First-principles data

intermetallic Ba₄Pd₅Rh₃Cd₄ (Cm, No. 8) / DFT (PBEsol) / mean atomic volume 24.6 Å^3/atom
MnFe3Ni2 (P4mm) / DFT (r2SCAN) (remark: doubtful: it relaxed to a cell whose proportions differ from the given one's by over 8%) / net spin moment 2.37 Bohr magnetons per atom